According to PET-OMAD-S (machine-learned potential), AuSn8Sb (space group C222, no. 21) (biaxial ε_∥ = -0.75%, (001) plane) has an energy relative to the unstrained cell of 0.518 meV/atom and a mean in-plane stress, positive in tension of -0.419 GPa.

At the PBE level, an atomically thin sheet of W2Se3S (isotropic in-plane strain of -1%) shows an energy relative to the unstrained cell of 2.961 meV/atom and a mean in-plane stress, positive in tension of -1.558 N/m.

According to PET-OMAD-S (machine-learned potential), Hg2SeTe (space group P3m1, no. 156) (uniaxially strained by -2.4% along [11-20]) has an energy relative to the unstrained cell of 1.937 meV/atom and a uniaxial stress, positive in tension of -0.836 GPa.

According to MACE-MPA-0 (machine-learned potential), HZO (HfZrO4) (space group P-4m2, no. 115) (+1% biaxial (110) strain at constant perpendicular cell length) has an energy relative to the unstrained cell of 2.941 meV/atom and a mean in-plane stress, positive in tension of 3.969 GPa.